Simulation summary

At the PBEsol level, Be2YN2Cl (P-6m2) shows an electron effective mass m* of 1.04 m₀.
At the vdW-DF level, SnWO₅ (I4mm) shows an electron effective mass m* of 0.85 m₀.
At the LAK level, HfSi₃O₈ (P3) (at 1.5 GPa) shows an electron effective mass m* of 0.60 m₀.
At the r2SCAN level, MgSc2GeO6 (P21/c) (at 10 GPa) shows an electron effective mass m* of 1.90 m₀.
At the mBJ level, ordered Cd₀.₂Zn₀.₈S (I4̄m2) shows an electron effective mass m* of 0.28 m₀.
At the r2SCAN level, SrPbTi2O6 (P4/mmm) (remark: doubtful) shows an electron effective mass m* of 0.67 m₀.
According to PBE, LaBiAl₂O₆ (R32) (+1.5% biaxial strain in the (0001) plane) has an electron effective mass m* of 0.33 m₀.
According to PBEsol, BaSrTi2O6 (P4mm) (+1.5% biaxial strain in the (001) plane) has an electron effective mass m* of 0.58 m₀.